[LDA] Cd2HgZn2Se5 [R3m], (11-20) surface, 6.3-Å-thick slab: conduction band minimum below the vacuum level = 4.37 eV
[WC] SiC [Cm] (remark: doubtful: it includes the strain energy of another functional's geometry): formation energy = 0.46 eV atom⁻¹; vs lab value: SiC (β, cubic, F-43m): formation enthalpy = -65.3 kJ/mol (298 K)
[PBEsol] MoIr7 [Fm-3m], Co substituting for Ir (next to 12 Ir), 1 in 28: substitution energy E_sub = 0.14 eV
[rev-vdW-DF2] Hf3S2Se2Te2 [C2], neutral missing hafnium atom (site 1 of 3), 27 atoms/cell (remark: doubtful: the cell, or its vacuum, may be too small for this result): calculated largest gap near EF = 0.370 eV, calculated gap between the highest occupied and lowest unoccupied levels = 0.000 eV
[HSE06] Y2FePt3Si4 [C222]: mean density of states in a window of roughly ±0.4 eV centred on EF = 0.287 states/eV per atom
[r2SCAN] Nb6C5N [P-31m]: calculated Eg = 0.00 eV
[r2SCAN] BaMg3 [Fm-3m], (110) surface, 22.0-Å-thick slab: E_surf = 0.52 J/m2
[r2SCAN] BaAu2BiSb [P4/nmm]: cell parameter a = 4.989 Å, c = 11.22 Å, volumetric mass density = 10.25 g cm⁻³, average nearest-neighbor distance = 2.946 Å, closest atom–atom distance = 2.676 Å
[r²SCAN+D4] CuIn2AsS2 [I-4m2], selenium on the sulfur site, 1/10 substitution: substitution energy E_sub = 0.23 eV
[MACE-MPA-0 (machine-learned potential)] Fe3Pt [I4/mmm], (100) surface, 3.7-Å-thick slab: E_surf = 2.12 J/m2
[HSE06] CaCr2B6 [Immm]: mean density of states in a window of roughly ±0.4 eV centred on EF = 0.310 states/eV per atom
[LDA] Cs2NaTiF6 [Fm-3m], (110) surface, 12.3-Å-thick slab (remark: doubtful: it includes the strain energy of another functional's geometry): E_surf = 0.54 J/m2
[PBEsol] Pt, substitutional iron, 1/27 substitution: near-EF spin polarization = -3.81 %, maximum spin magnetic moment on a single atom = 3.326 μB
[N12-SX] IrPTe [P2_1/c], (001) surface, 9.1-Å-thick slab: calculated smallest direct gap = 0.474 eV
[SCAN+rVV10] Au5BiS4 [P-1], arsenic on the sulfur site (2-fold site), 1/12 substitution (remark: doubtful: it includes the strain energy of another functional's geometry): substitution energy E_sub = 0.70 eV
[r2SCAN] LaCuRhGe2 [I-4m2], (100) surface, 4.2 Å film: average nearest-neighbor distance = 2.483 Å, film thickness t from the outermost nuclear positions = 3.273 Å, closest atom–atom distance = 2.433 Å
[r2SCAN] In6PAs2Sb3 [P3m1], sulfur on the phosphorus site, 1/4 substitution: substitution energy E_sub = -0.29 eV
[PBEsol] La3Y2 [R-3m], (10-11) surface, 9.3-Å-thick slab: mean density of states in a window of roughly ±0.2 eV centred on EF = 1.745 states/eV per atom
[AM05] La2AgSi, (010)-cut slab, approximately 9 Å thick, indexed in the ordered unit cell, with Au on the outermost Ag sites: work function = 2.40 eV
[vdW-DF-cx] Ca3Ag2 [P4/mbm], (100) surface, 8.0-Å-thick slab (remark: doubtful: it includes the strain energy of another functional's geometry): E_surf = 0.79 J/m2
[HSE06] In2GaAl2Sb5 [I-4m2], (100) surface, 8.9-Å-thick slab: calculated smallest direct gap = 1.217 eV
[mBJ] chalcopyrite CuAlSe2, nickel on the copper site, dopant: Ni, 25%: total spin moment per cell = 1 μB, maximum spin magnetic moment on a single atom = 0.940 μB
[HSE06] MgRh2Al [P4/mmm], (110) surface, 6.4-Å-thick slab: work function = 4.44 eV
[HSE06] CoGa2Al6 [Immm], (110) surface, 13.5-Å-thick slab: calculated Eg = 0.00 eV